According to LAK with a full core hole on r2SCAN geometries, an O atom (neighbours Ga at 1.82 Å (which has 4 O), Zn at 1.90 Å (4 O), In at 2.21 Å (6 O), In at 2.63 Å (6 O)) in amorphous indium gallium zinc oxide with an atomic ratio of In:Ga:Zn = 2:1:3 (defect-free, quenched sample 3, 1 eV broadening, energy scale calibrated to ZnO's measured peak) (remark: such values missed their lab check; a learned potential made the glass) has a photon energy at which the O K-edge absorption cross section first reaches 0.25 Mb of 532.12 eV, an absorption-weighted mean photon energy ⟨E⟩ at the O K edge from 528 to 548 eV of 538.54 eV, an oxygen K-edge absorption peak energy (1st of 3 peaks) of 533.8 eV, an O K-edge NEXAFS peak energy (2nd peak out of 3) of 538.2 eV and an oxygen K-edge NEXAFS peak position (3rd peak out of 3) of 546.0 eV.